Simulation summary

Formula, Space group, Case, Functional, Remark, Result
clean (100) surface of silicon with buckled dimers in a p(2×2) arrangement, -, "one impact of a neutral 25 eV F atom, incident along the normal, on a line that passes 1.79 Å from Si at the top and 0.84 Å from Si 1.4 Å below the top, slab at 0 K, depths below the host's highest atom, negative above it", r²SCAN molecular dynamics, "one trajectory, not a mean", instantaneous slab kinetic energy (t = 22.6 fs) 2.89 eV; instantaneous slab kinetic energy (t = 24 fs) 5.64 eV; instantaneous slab kinetic energy (t = 62.9 fs) 10.59 eV; instantaneous slab kinetic energy (t = 183.7 fs) 7.58 eV; instantaneous slab kinetic energy (t = 401.8 fs) 7.59 eV; instantaneous slab kinetic energy (t = 560.2 fs) 7.14 eV
zinc-blende GaAs, F-43m, "interstitial Ti, charge +1, 3 unpaired electrons", DFT-HSE06, -, direction-independent on-site spring constant k of titanium 7.7 eV/Å²
β-Si3N4, "P6_3/m, No. 176", "Tc(Si), charge +1, spin 1, about Cs symmetry, nucleus: Tc with 4 N at 1.83 to 1.92 Å, part of the defect and with the most spin", PBEsol on HSE06 geometries, not checked against measurements, eQV_zz/h for the technetium-99 nucleus 19.8 MHz
zinc-blende CdTe, F-43m, "H on Te's site, in the growth that favours it most, with chemical potentials relative to the elements of -0.71 eV for H and -1.03 eV for Te", r²SCAN+rVV10 with HSE06 band edges, an unsure finite-size correction; not checked against measurements, formation energy at the VBM for charge state -3 7.86 eV
aminated monoclinic HfO2(001) with 3.8 bridging NH2 and 3.8 bridging OH per square nanometre, -, "gain peak (mostly the O-H stretch of hydrogen-bonded OH bonded to two Hf) in the infrared difference spectrum (after less before, reacting groups only, field normal to the surface, 20 cm-1 line width) of the step N-H* + HfCl4 → N-HfCl3* + HCl, 1.1 nm² cell", r²SCAN+rVV10, not checked against measurements; the product may have lower forms, "increase in I_IR per cell, reported as one line of the same peak amplitude 1.6 km/mol"
tetragonal GeO2, -, "Hg(Ge), in its lowest form at each charge", DFT-HSE06, the supercell may bias an open shell's anisotropy; not checked against measurements, "slope of defect formation energy vs. (001) biaxial tensile strain, charge state -1, Fermi level at VBM -327 meV/%; strain coefficient of the formation energy for uniaxial stress along [100], tension positive, charge state q = -1, E_F = VBM -90 meV/%"
gas-phase protolysis MoH2Cp2 + HN(CH3)2 → MoH(N(CH3)2)Cp2 + H2, -, -, transition-state theory with Eckart tunneling on ωB97M-V//ωB97X-D3(BJ), this method missed its lab check on rates, log10 of the high-pressure-limit rate constant (cm³ molecule⁻¹ s⁻¹) at 100 °C -53.7; log10 of the high-pressure-limit rate constant (cm³ molecule⁻¹ s⁻¹) at 200 °C -45.5; log10 of the high-pressure-limit rate constant (cm³ molecule⁻¹ s⁻¹) at 300 °C -40.1; log10 of the high-pressure-limit rate constant (cm³ molecule⁻¹ s⁻¹) at 400 °C -36.3
amorphous Al2O3/amorphous In3GaZn2O8 heterostructure, -, O atom (bonded to 3 Al at 1.77 to 1.84 Å; 4.7 Å into the amorphous Al2O3 from the interface) in a stack, r²SCAN ΔSCF on HSE06 geometries, atoms' shifts narrowly missed their lab check; one small model of the interface, E_B − ⟨E_B⟩ for O 1s (average taken inside the amorphous Al2O3) 0.47 eV